crystal  symmetry  case  method  lowest optical phonon at the zone centre (negative if imaginary) [cm⁻¹]
antifluorite magnesium plumbide  -  uniaxial [001] strain of +1.5%  PET-OMat-S (machine-learned potential)  158.8
HfZrS$_4$  No. 164  +3% equibiaxial strain in (0001)  SevenNet-l3i5+D3(BJ) (machine-learned potential)  30.39